First-principles data

- Mg2BiSbO6 [R-3]: HSE (remark: doubtful: it includes the strain energy of another functional's geometry) formation energy -1.9 eV per atom
- Ti2MoCu6 [No. 191]: optB88-vdW (remark: doubtful: it includes the strain energy of another functional's geometry) formation energy 0.0 eV per atom